DFT results

ordered AlAs0.25Sb0.75 in P-43m was studied in GGA-PBEsol, where its density equals 4.138 g/cm³, its mean distance to the nearest neighbour equals 2.563 Å, its lattice constant a equals 6.037 Å and its mean distance from the Al site to its 4 nearest neighbours equals 2.615 Å.
Within SevenNet-0 (machine-learned potential), InGa2As3 in Imm2 (+1.5% uniaxial deformation along [001]) is found to have a lowest optical phonon at the zone centre (negative if imaginary) of 63.69 cm⁻¹.